Simulation summary

| Compound | Symmetry | System | Method | Remark | Result |
|---|---|---|---|---|---|
| reaction Cu(hfac)2* → Cu(CF3C(O)CC(CF3)O)(hfac)* + H* on Al-terminated θ-CuAl2(001) precovered with 0.5 hfac per nm² | - | 1.83 nm² cell, hfac: hexafluoroacetylacetonate | r2SCAN+rVV10//rev-vdW-DF2 | the same calculation in rev-vdW-DF2 missed its lab check on clean surfaces' barriers; the surface itself rearranges | energy of the transition state relative to the gas-phase reactant -3.57 eV; energy of the transition state less that on the clean surface, both relative to the gas 0.34 eV |
| adsorbed HfF$_4$ on alpha-cristobalite SiO$_2$(101), 4.9 single SiOH/nm² | - | undissociated, 0.61 molecules/nm² | RPBE-D3//r2SCAN+rVV10 | the same calculation in r2SCAN+rVV10 missed its lab check | adsorption energy (negative if bound) -1.03 eV |
| isolated Al atom dissolved in bond-switching-generated amorphous SiO$_2$ of standard density | - | charge q = +3, E$_F$ − E$_{VBM}$ = E$_g$/2, mean of the per-cell minimum-energy sites | r2SCAN+rVV10 on r2SCAN geometries | not checked against measurements; the glass is a bond-switching model | solution energy (against bulk Al) 3.92 eV; solution energy (against a free Al atom) 0.18 eV |
| Ir | - | vacancy-assisted diffusion of substitutional Au on Ir sites, path: the lowest for long-range travel | RPBE | the same calculation in PBEsol missed its lab check | lowest principal value of the saddle's elastic dipole less the ground state's orientation average (positive if it expands the crystal) -1.9 eV; middle principal value of the saddle's elastic dipole less the ground state's orientation average (positive if it expands the crystal) 6.0 eV; highest principal value of the saddle's elastic dipole less the ground state's orientation average (positive if it expands the crystal) 18.8 eV |
| an isolated pair of neutral Ca and Se atoms | - | lowest electronic state found, head-on collision, by centre-of-mass energy | scalar-relativistic r2SCAN | not checked against measurements | distance of closest approach (at 1 eV) 1.841 Å; distance of closest approach (at 3 eV) 1.763 Å; distance of closest approach (at 10 eV) 1.589 Å; distance of closest approach (at 30 eV) 1.335 Å; distance of closest approach (at 100 eV) 1.041 Å; distance of closest approach (at 300 eV) 0.779 Å |
| gas-phase dissociative ionization e⁻ + SH(OMe) → SH + OCH3⁺ (rearranged) + 2 e⁻ | - | - | CCSD(T)//ωB97X-D3(BJ) | not checked against measurements | thermochemical threshold energy at 0 K 9.68 eV |
| amorphous In-Ga-Zn oxide (In:Ga:Zn = 5:1:6) | - | O atom (bonded to 1 Ga and 3 Zn; 2.76 Å from the defect) at an O vacancy holding one H (charge -1; as H on metal; the missing O was bonded to 1 In, 1 Ga and 1 Zn; nearest metals Ga at 1.6 Å, In at 2.2 Å, Zn at 2.9 Å, In at 3.3 Å and In at 3.5 Å) | r2SCAN meta-GGA | such values missed their lab check; a learned potential made the glass; it may ionize in a larger cell; metals trap two of the electrons, and in HSE06 such forms are almost never as stable as charge +1 | quadrupole coupling C_Q of ¹⁷O 3.73 MHz; field-gradient asymmetry η 0.37 |
| monoclinic ZrO$_2$ | P2$_1$/c | $\mathrm{Re_{Zr}}$, ground-state structure at each charge state q | DD-r2SCAN | the supercell may bias an open shell's anisotropy; not checked against measurements | lowest principal value of the elastic dipole (positive if it expands the crystal) (charge 0) -8.5 eV; middle principal value of the elastic dipole (positive if it expands the crystal) (charge 0) -0.5 eV; highest principal value of the elastic dipole (positive if it expands the crystal) (charge 0) 3.8 eV |